First-principles data

Compound & Space group & Method & Debye temperature from elastic constants [K] \\
\hline
Y$_2$TaNbO$_8$ (yttrium tantalum niobium oxide) & No. 71 & MACE-MPA-0 (machine-learned potential) & 488.1 \\